Within DFT-LDA, GaNiZn2Sb2 in No. 115 (periodic 2/2 multilayer) (remark: doubtful: it includes the strain energy of another functional's geometry) is found to have a ΔHf of 0.0 eV per atom.